{"formula": "ZrTiWSi2", "sg": "Cmmm", "xc": "PBEsol", "ΔEf [eV/atom]": -0.75}
{"formula": "Ba2Mg3In4Al", "sg": "C222", "case": "Sn substituting for Mg (4-fold site), 1 in 9", "xc": "vdW-DF-C09", "DOS within ~0.4 eV of EF [states/eV per atom]": 0.425}
{"formula": "V2TiBaO8", "sg": "P-3m1, no. 164", "case": "point defect Br_{O} (1-fold site), substituted fraction x = 1/24", "xc": "HSE06", "remark": "doubtful: it includes the strain energy of another functional's geometry", "substitution energy [eV]": 1.86}
{"formula": "InPd3Mg3", "sg": "R-3m, no. 166", "xc": "LDA", "DOS within ~0.4 eV of EF [states/eV per atom]": 0.348}